Calculated properties

Calculations on triclinic AlIn₃S₂Se₄ [P1, triclinic] with DFT-LDA yield an average volume per atom of 26 Å³/atom.

With r2SCAN+rVV10, we obtain for Ti2Ag4Ni2B [I4/mmm] (on the lattice of Ti2Rh4Ni2B) a density of states within about 0.2 eV of the Fermi energy of 0.800 states/eV per atom, an electron spin polarization in an energy window around EF of 45.72 % and a largest atomic spin magnetic moment of 1.242 μ_B.